Computed values

formula, space group, system, functional, result
tetragonal Pb3GeSe4, "P4/mmm, tetragonal", -, MS-B86bl, mean atomic volume 28 Å³ per atom
tetragonal CoSi2, "I4/mcm, tetragonal", on the lattice of CoGe2, r2SCAN, density of states N(E) averaged over approximately EF ± 0.4 eV 0.402 states/eV per atom; highest zone-center phonon frequency of the computed cell 322.3 1/cm
monoclinic AlAuS2, "C2, monoclinic", -, LDA, CBM effective mass 0.31 m_0
trigonal Tl2Se, "P-3m1, trigonal", -, PET-OMat-S (machine-learned potential), lowest Γ-point phonon frequency excluding acoustic modes (imaginary reported as negative) 41.59 1/cm